First-principles data

Q: What does r2SCAN+U+rVV10 give for Rb3KMn2Cl9 (space group P-3m1)?
A: The saturation magnetization is 0.25 T and the spin polarisation P(EF) is 100 %.

Task: estimate the r2SCAN+U+rVV10 result for triclinic TlAuVCl6 (space group P1, triclinic).
Answer: saturation magnetization 0.049 T

Task: estimate the r2SCAN meta-GGA result for tetragonal Sr8Y (space group I4/mmm, tetragonal).
Answer: saturation magnetization 0.014 T and spin polarisation P(EF) 17 %

Q: What does r2SCAN meta-GGA give for hexagonal Sc6MnP2 (space group P-62m, hexagonal)?
A: The saturation magnetization is 0.10 T and the spin polarisation P(EF) is 45 %.

Task: estimate the r2SCAN+rVV10 result for orthorhombic CsYbInTe3 (space group Cmcm, orthorhombic).
Answer: saturation magnetization 0.007 T and spin polarisation P(EF) -84 %

Q: What does r2SCAN+U give for trigonal KCeMgBr6 (space group P-31c, trigonal)?
A: The saturation magnetization is 0.036 T.

Q: What does r2SCAN meta-GGA give for orthorhombic Lu7Ni2Te2 (space group Imm2, orthorhombic)?
A: The saturation magnetization is 0.021 T and the spin polarisation P(EF) is 6 %.

Q: What does r2SCAN meta-GGA give for Na2Ce2CrS6 (space group C2/m)?
A: The saturation magnetization is 0.18 T and the spin polarisation P(EF) is 100 %.

Q: What does r2SCAN+U give for rhombohedral K3PuCl6 (space group R-3, rhombohedral)?
A: The saturation magnetization is 0.17 T.

Q: What does r2SCAN meta-GGA give for orthorhombic Sc2Zn3Ga (space group Pmm2, orthorhombic)?
A: The saturation magnetization is 0.064 T and the spin polarisation P(EF) is 12 %.

Task: estimate the r2SCAN+rVV10 result for tetragonal Ba2USe2S2 (space group I4/mmm, tetragonal).
Answer: saturation magnetization 0.10 T and spin polarisation P(EF) 100 %

Q: What does r2SCAN meta-GGA give for SrCuPuO5 (space group C2/c)?
A: The saturation magnetization is 0.097 T and the spin polarisation P(EF) is 100 %.